Simulation summary

gas-phase reaction HfCl3(OPh) → HfCl3 + OPh by a collision-limit estimate on ωB97M-V//PBE0-D3(BJ) (remark: not checked against measurements) -> log10 of an upper bound on the high-pressure rate constant in s⁻¹ (200 °C) -29.2, log10 of an upper bound on the high-pressure rate constant in s⁻¹ (300 °C) -20.8, log10 of an upper bound on the high-pressure rate constant in s⁻¹ (400 °C) -14.9